Simulation summary

With r²SCAN, we obtain for ordered Hf0.5Zr0.5PtGe (space group P-4m2) (remark: doubtful: it includes the strain energy of another functional's geometry) a mixing energy relative to ZrPtGe and HfPtGe in the F-43m structure of -0.305 meV per atom.